{"formula": "Mg3La4Ag", "sg": "P4/mmm", "case": "neutral La vacancy (8-fold site), 32-atom cell", "xc": "r2SCAN meta-GGA", "mean outward displacement of first-shell atoms from the defect site [angstrom]": -0.369, "maximum host-atom displacement [angstrom]": 0.393}
{"formula": "MgCu2Zn10", "sg": "P-1", "case": "neutral Mg-on-Cu antisite, 26-atom cell", "xc": "r2SCAN meta-GGA", "mean outward displacement of first-shell atoms from the defect site [angstrom]": 0.097, "maximum host-atom displacement [angstrom]": 0.183}
{"formula": "MgCd2ZnSe4", "sg": "No. 6", "case": "neutral missing Se atom (next to 1 Cd, 1 Mg and 2 Zn), cell size N_atoms = 32", "xc": "HSE06 hybrid DFT", "mean outward displacement of first-shell atoms from the defect site [angstrom]": -0.033, "maximum host-atom displacement [angstrom]": 1.061}
{"formula": "Mn2FeAs", "sg": "No. 216", "case": "neutral missing Mn atom (next to 4 Fe and 4 Mn), cell size N_atoms = 32", "xc": "DFT (PBEsol)", "remark": "doubtful", "mean outward displacement of first-shell atoms from the defect site [angstrom]": 0.053, "maximum host-atom displacement [angstrom]": 0.066}
{"formula": "Tl3OAt", "sg": "No. 194", "case": "neutral missing At atom, cell size N_atoms = 30", "xc": "r2SCAN meta-GGA", "mean outward displacement of first-shell atoms from the defect site [angstrom]": -0.007, "maximum host-atom displacement [angstrom]": 0.104}
{"formula": "K2TlInO4", "sg": "P2/m", "case": "neutral In-on-Tl antisite, 32-atom cell", "xc": "r2SCAN meta-GGA", "mean outward displacement of first-shell atoms from the defect site [angstrom]": -0.079, "maximum host-atom displacement [angstrom]": 0.082}
{"formula": "Ta2WVS8", "sg": "No. 25", "case": "neutral missing Ta atom (site 2 of 2), cell size N_atoms = 24", "xc": "rVV10", "mean outward displacement of first-shell atoms from the defect site [angstrom]": -0.071, "maximum host-atom displacement [angstrom]": 0.509}
{"formula": "CdHg2ZnTe4", "sg": "No. 111", "case": "neutral Zn on the Hg site, cell size N_atoms = 32", "xc": "r2SCAN meta-GGA", "mean outward displacement of first-shell atoms from the defect site [angstrom]": -0.157, "maximum host-atom displacement [angstrom]": 0.157}
{"formula": "Al6P3AsSb2", "sg": "No. 156", "case": "neutral P on the As site, cell size N_atoms = 48", "xc": "HSE06 hybrid DFT", "mean outward displacement of first-shell atoms from the defect site [angstrom]": -0.056, "maximum host-atom displacement [angstrom]": 0.062}
{"formula": "Ba3CaAu", "sg": "No. 221", "case": "neutral missing Ca atom, cell size N_atoms = 35", "xc": "DFT (PBEsol)", "mean outward displacement of first-shell atoms from the defect site [angstrom]": 0.077, "maximum host-atom displacement [angstrom]": 0.082}
{"formula": "Na3LiI4", "sg": "No. 65", "case": "neutral missing Na atom (site 1 of 2), cell size N_atoms = 32", "xc": "r2SCAN meta-GGA", "mean outward displacement of first-shell atoms from the defect site [angstrom]": 0.096, "maximum host-atom displacement [angstrom]": 0.166}
{"formula": "VMnFeCo", "sg": "F-43m", "case": "neutral Co vacancy, 32-atom cell", "xc": "r2SCAN meta-GGA", "remark": "doubtful", "mean outward displacement of first-shell atoms from the defect site [angstrom]": -0.055, "maximum host-atom displacement [angstrom]": 0.091}